{"formula": "La₂Rh₂Ga", "sg": "No. 71", "xc": "r²SCAN", "electronic DOS at the Fermi energy [per eV per atom]": 0.68}
{"formula": "Cs₄OsH₆", "sg": "No. 229", "xc": "r²SCAN+rVV10", "electronic DOS at the Fermi energy [per eV per atom]": 0.35}
{"formula": "LaMg₃Al₈", "sg": "No. 156", "xc": "r²SCAN", "electronic DOS at the Fermi energy [per eV per atom]": 0.34}
{"formula": "BaSi", "sg": "Cmcm", "xc": "r²SCAN", "electronic DOS at the Fermi energy [per eV per atom]": 0.38}
{"formula": "AgAl₄Te₇", "sg": "No. 31", "xc": "r²SCAN+rVV10", "electronic DOS at the Fermi energy [per eV per atom]": 0.087}
{"formula": "NaClF₅", "sg": "No. 63", "xc": "r²SCAN", "electronic DOS at the Fermi energy [per eV per atom]": 0.084}
{"formula": "Pd₂Zn", "sg": "No. 139", "xc": "r²SCAN", "electronic DOS at the Fermi energy [per eV per atom]": 0.30}
{"formula": "Co₂NiGe₂", "sg": "No. 51", "xc": "r²SCAN", "electronic DOS at the Fermi energy [per eV per atom]": 0.46}
{"formula": "Mn4Cu2Ga3", "sg": "P-6m2", "xc": "r²SCAN", "electronic DOS at the Fermi energy [per eV per atom]": 0.44}
{"formula": "Lu₂TlC", "sg": "No. 194", "xc": "r²SCAN", "electronic DOS at the Fermi energy [per eV per atom]": 0.38}
{"formula": "WFe₃", "sg": "No. 123", "xc": "r²SCAN", "electronic DOS at the Fermi energy [per eV per atom]": 0.52}
{"formula": "AlHf₄N₂S", "sg": "No. 187", "xc": "r²SCAN", "electronic DOS at the Fermi energy [per eV per atom]": 0.31}
{"formula": "La₂Pd₄Ga₃Al", "sg": "No. 115", "xc": "r²SCAN", "electronic DOS at the Fermi energy [per eV per atom]": 0.68}
{"formula": "WCo₃", "sg": "No. 139", "xc": "r²SCAN", "electronic DOS at the Fermi energy [per eV per atom]": 0.57}
{"formula": "Ba₃Au₃Zn₈", "sg": "No. 71", "xc": "r²SCAN", "electronic DOS at the Fermi energy [per eV per atom]": 0.44}
{"formula": "Ni₃Ir", "sg": "No. 194", "xc": "r²SCAN", "electronic DOS at the Fermi energy [per eV per atom]": 1.33}
{"formula": "ZrGa6Al", "sg": "Cmmm", "xc": "r²SCAN", "electronic DOS at the Fermi energy [per eV per atom]": 0.34}
{"formula": "CuAg9", "sg": "Pmmm", "xc": "r²SCAN", "electronic DOS at the Fermi energy [per eV per atom]": 0.27}
{"formula": "Ba₂GaSi₃", "sg": "No. 69", "xc": "r²SCAN", "electronic DOS at the Fermi energy [per eV per atom]": 0.45}
{"formula": "Fe₂IrPt₈", "sg": "No. 12", "xc": "r²SCAN", "electronic DOS at the Fermi energy [per eV per atom]": 0.91}
{"formula": "CaPt₂B₂C", "sg": "No. 139", "xc": "r²SCAN", "electronic DOS at the Fermi energy [per eV per atom]": 0.13}
{"formula": "Y₂In₃Sn₃", "sg": "No. 47", "xc": "r²SCAN", "electronic DOS at the Fermi energy [per eV per atom]": 0.43}
{"formula": "SrHf₄Te₈", "sg": "No. 12", "xc": "r²SCAN+rVV10", "electronic DOS at the Fermi energy [per eV per atom]": 0.37}
{"formula": "Mg₆InSn", "sg": "No. 123", "xc": "r²SCAN", "electronic DOS at the Fermi energy [per eV per atom]": 0.37}
{"formula": "Cu₂HfSi", "sg": "No. 63", "xc": "r²SCAN", "electronic DOS at the Fermi energy [per eV per atom]": 0.30}
{"formula": "La2Ni3CuP4", "sg": "P-4m2", "xc": "r²SCAN", "electronic DOS at the Fermi energy [per eV per atom]": 0.31}
{"formula": "LaAu4As", "sg": "F-43m", "xc": "r²SCAN", "electronic DOS at the Fermi energy [per eV per atom]": 0.052}
{"formula": "La₅IrS₄", "sg": "No. 87", "xc": "r²SCAN+rVV10", "electronic DOS at the Fermi energy [per eV per atom]": 0.88}
{"formula": "Y6Ru2In", "sg": "Immm", "xc": "r²SCAN", "electronic DOS at the Fermi energy [per eV per atom]": 0.86}
{"formula": "FeN2", "sg": "Pnnm", "xc": "r²SCAN", "electronic DOS at the Fermi energy [per eV per atom]": 0.22}
{"formula": "NbMoIr₂", "sg": "No. 123", "xc": "r²SCAN", "electronic DOS at the Fermi energy [per eV per atom]": 0.73}
{"formula": "Hf₂NbCu", "sg": "No. 123", "xc": "r²SCAN", "electronic DOS at the Fermi energy [per eV per atom]": 1.05}